First-principles data

| formula | case | method | remark | isotropic hyperfine coupling constant of ⁶⁷Zn [MHz] | ⁶⁷Zn dipolar hyperfine coupling T (A∥ = a$_{iso}$ + 2T) [MHz] |
|---|---|---|---|---|---|
| wurtzite zinc oxide | S$_\text{O}$–Na$_\text{Zn}$ complex, charge 0, spin 1/2, about C3v symmetry, nucleus: Zn with 4 O at 1.94 to 2.01 Å, 5.04 Å from the atom with the most spin, mean of 3 alike | PBEsol on HSE06 geometries | this charge is never the stable one; not a gapped ground state in this method; the isotropic part lacks core polarization | -3.19 | 0.80 |
| alpha-gallium nitride | Zn$_\text{Ga}$–F$_\text{N}$ complex, charge 0, spin 1/2, about C1 symmetry, nucleus: Zn with 3 N at 1.96 to 1.98 Å and 1 F at 2.20 Å, part of the defect, 3.43 Å from the atom with the most spin | HSE | this charge is never the stable one; the isotropic part lacks core polarization | 2.49 | 1.33 |
| corundum (aluminum oxide) | Zn$_\text{Al}$–Zn$_\text{Al}$ complex, charge +1, spin 3/2, about C1 symmetry, nucleus: Zn with 6 O at 1.92 to 2.08 Å, part of the defect, 1.99 Å from the atom with the most spin | PBEsol on HSE06 geometries | the ground state is unsure; the isotropic part lacks core polarization | -15.5 | -2.93 |